{"compound": "HgTl2K2Br6", "space_group": "C2/m", "method": "r2SCAN+rVV10", "n-type DOS effective mass [m0]": 3.6, "NC (300 K) [cm^-3]": 1.7e+20, "spacing of the two lowest CBs [eV]": 1.53, "hole mass [m0]": 1.3, "hole DOS effective mass [m0]": 3.2, "effective density of states at the valence band edge at 300 K [cm^-3]": 1.4e+20}
{"compound": "TiV3Sb2P6O24", "space_group": "P1", "method": "r2SCAN+U", "n-type DOS effective mass [m0]": 9.1, "NC (300 K) [cm^-3]": 6.9e+20, "energy difference from the first conduction band to the next with the same spin [eV]": 0.01, "absolute energy difference between the majority- and minority-spin conduction band edges [eV]": 0.87, "hole DOS effective mass [m0]": 10, "effective density of states at the valence band edge at 300 K [cm^-3]": 8.3e+20}
{"compound": "C6H6CdINO3", "space_group": "P-1", "method": "r2SCAN+rVV10", "n-type DOS effective mass [m0]": 7.0, "NC (300 K) [cm^-3]": 4.7e+20, "spacing of the two lowest CBs [eV]": 0.10, "hole mass [m0]": 9.6, "hole DOS effective mass [m0]": 11, "effective density of states at the valence band edge at 300 K [cm^-3]": 8.6e+20}
{"compound": "Pa2BiTlO8", "space_group": "I-4", "method": "DFT (r2SCAN)", "n-type DOS effective mass [m0]": 4.7, "NC (300 K) [cm^-3]": 2.6e+20, "spacing of the two lowest CBs [eV]": 0.78, "hole mass [m0]": 0.96, "hole DOS effective mass [m0]": 2.3, "effective density of states at the valence band edge at 300 K [cm^-3]": 8.6e+19}
{"compound": "C20H34N4O8Pd", "space_group": "P-1", "method": "r2SCAN+rVV10", "n-type DOS effective mass [m0]": 19, "NC (300 K) [cm^-3]": 2e+21, "spacing of the two lowest CBs [eV]": 1.01, "hole DOS effective mass [m0]": 18, "effective density of states at the valence band edge at 300 K [cm^-3]": 1.9e+21, "energy offset between the first and second valence bands [eV]": 0.24}
{"compound": "Sr2CaO3", "space_group": "P-3m1", "method": "DFT (r2SCAN)", "n-type DOS effective mass [m0]": 1.2, "NC (300 K) [cm^-3]": 3.5e+19, "spacing of the two lowest CBs [eV]": 2.00, "hole mass [m0]": 1.5, "hole DOS effective mass [m0]": 2.9, "effective density of states at the valence band edge at 300 K [cm^-3]": 1.2e+20}
{"compound": "PdYF7", "space_group": "P2_1/c", "method": "DFT (r2SCAN)", "n-type DOS effective mass [m0]": 10, "NC (300 K) [cm^-3]": 8.1e+20, "spacing of the two lowest CBs [eV]": 0.00, "hole mass [m0]": 6.5, "hole DOS effective mass [m0]": 12, "effective density of states at the valence band edge at 300 K [cm^-3]": 9.9e+20}
{"compound": "BiCaSr2P", "space_group": "P4/mmm", "method": "r2SCAN+rVV10", "n-type DOS effective mass [m0]": 0.067, "NC (300 K) [cm^-3]": 4.3e+17, "spacing of the two lowest CBs [eV]": 0.56, "hole mass [m0]": 0.29, "hole DOS effective mass [m0]": 0.34, "effective density of states at the valence band edge at 300 K [cm^-3]": 4.9e+18}